Simulation summary

Compound, Symmetry, System, Theory, Remark, Result
"indium zinc oxide (amorphous, 1 In per 3 Zn)", -, "Zn atom (bonded to 3 O; to 4 O without the defect; 4.00 Å from the defect) at an O vacancy holding one H (charge +1; as H on metal; the missing O was bonded to 1 In and 3 Zn; nearest metals In at 1.8 Å, Zn at 2.1 Å, Zn at 2.2 Å, Zn at 2.2 Å and In at 3.3 Å)", r2SCAN, such values missed their lab check; a learned potential made the glass, quadrupole coupling C_Q of ⁶⁷Zn 41.3 MHz; field-gradient asymmetry η 0.76
antipolar orthorhombic Pbca Hf0.5Zr0.5O2 with cation fractions of 3.12% strontium and 6.25% tantalum, -, "stress-free, one quasi-random Zr15Hf14Ta2SrO64 cell", HSE06 on r²SCAN+rVV10 geometries, not checked against measurements, energy relative to the polar Pca21 phase -11.2 meV per formula unit
monoclinic HfO2(001) between TiN(111) electrodes, -, Hf atom (bonded to 5 O at 1.97 to 2.23 Å; bonded to the added O; 2.6 Å into the monoclinic HfO2(001) from the electrode's outer plane) at interstitial O (0.9 Å outside the electrode's outer plane) in a stack, LAK ΔSCF on r²SCAN geometries, "atoms' shifts narrowly missed their lab check; one small model of the interface; without the defect, a final state screened by an electron from the metal, up to 1 eV under the poorly screened one; a final state screened by an electron from the metal, up to 1 eV under the poorly screened one; the frozen core made Hf's shifts 21% too large in test molecules", core-level Hf 4f binding-energy shift (relative to the same atom without the defect) 0.06 eV
"α-cristobalite SiO2 (101) slab, NH2 coverage 4.9 nm⁻²", -, "etch step (*O)2Si(OH)2 + H2O(g) + H2O(g) → (*O)Si(OH)3 + *OH + H2O(g) (H2O breaking the Si-O back bond, with a second H2O as the proton's relay; once the site has reacted with 1 H2O), 1.63 nm² cell", HSE06-D3(BJ)//r²SCAN+rVV10 with a ωB97M-V cluster correction, "not checked against measurements; a better way to the gas may need less; the surface is metastable, as it has a lower form", desorption energy of the gaseous product 0.70 eV
CoTi intermetallic, Pm-3m, "C at a vacancy trap on the Co sublattice, C next to 2 Co and 4 Ti, including the vacancy's formation, C taken from diamond, removed Co referred to the pure element", r²SCAN+rVV10 on rescaled r²SCAN geometries, "not checked against measurements; run without spin, though r2SCAN and PBEsol would make the crystal ferromagnetic; a site further from the vacancy may bind it more", solution energy (without zero-point energy) -0.23 eV
"(Mg, Si) co-doped layered hexagonal Al0.75Sc0.25N with 4.17% Mg and 4.17% Si on the cation sites, layers held flat", -, "stress-free, one quasi-random Al32Sc12Si2Mg2N48 cell", r²SCAN+rVV10, not checked against measurements, energy relative to the wurtzite phase 115.8 meV per formula unit
ordered Mg0.5Zn0.5Se, P-4m2, "As atom occupying a Se lattice site, an ordered alloy", r²SCAN+rVV10, -, "distance from the As atom to its nearest neighbour, Se (charge +4) 2.42 Å; displacement of the As atom from the lattice site (charge +4) 1.85 Å; distance from the As atom to its nearest neighbour, Se (charge +2) 2.46 Å; displacement of the As atom from the lattice site (charge +2) 1.07 Å"
the gas-phase protolysis ZnCl2 + CH3CH(CH3)OH → Zn(CH3CH(CH3)O)Cl + HCl, -, -, collision-limit rate theory on CCSD(T)//ωB97X-D3(BJ), "the same calculation in ωB97M-V missed its lab check on rates; no saddle was found, and the real rate may be far lower", "log10 of an upper bound on the rate constant in cm³ molecule⁻¹ s⁻¹ (100 °C, high-pressure limit) -21.1; log10 of an upper bound on the rate constant in cm³ molecule⁻¹ s⁻¹ (200 °C, high-pressure limit) -18.8; log10 of an upper bound on the rate constant in cm³ molecule⁻¹ s⁻¹ (300 °C, high-pressure limit) -17.2; log10 of an upper bound on the rate constant in cm³ molecule⁻¹ s⁻¹ (400 °C, high-pressure limit) -16.1"
Al2O3 film on (0001)-oriented 4H-SiC, -, "Al atom (bonded to 2 O at 1.77 to 1.79 Å, 1 C at 1.97 Å and 1 Al at 2.59 Å; 2.0 Å from the defect's centre; 1.1 Å into the amorphous Al2O3 from the interface at the C face (000-1) of 4H-SiC) at an O vacancy (charge -1; spin moment 1 μB; 1.8 Å into the amorphous Al2O3 from the interface at the C face (000-1) of 4H-SiC) in a stack", HSE06 ΔSCF, atoms' shifts narrowly missed their lab check; one small model of the interface; the mean of any spin-split line; the frozen core made Al's shifts 12% off in test molecules, core-level Al 2p binding-energy shift (relative to the same atom without the defect) -1.49 eV
single interstitial Bi atom in a-TiB2, -, "relaxed from the largest voids, mean over sites", RPBE on r²SCAN geometries, the same calculation in r2SCAN missed its lab check; a learned potential made the glass; the glass settled further at some sites; single hops understate the barrier to diffusion, barrier of the easiest single hop 4.59 eV
3C-SiC, F-43m, "I atom occupying a C lattice site, charge +1, no free-carrier scattering, 1e20 defects/cm³", PBEsol (partly with r²SCAN force constants) + T-matrix and Boltzmann transport, "the same calculation in r2SCAN missed its lab check on dopants that give free carriers; the defect's scattering is probably a little low; may not be converged in the phonon mesh; from a small supercell, whose images affect the defect strongly", lattice thermal conductivity at 200 K 203 W/(m K); lattice thermal conductivity at 400 K 136 W/(m K); lattice thermal conductivity at 600 K 103 W/(m K)
"indium zinc oxide (amorphous, 5 In per 1 Zn)", -, "O atom (bonded to 4 In at 2.10 to 2.35 Å), defect-free, quenched sample 6", r²SCAN with semicore states, such values missed their lab check; a learned potential made the glass, quadrupole coupling C_Q of ¹⁷O 1.54 MHz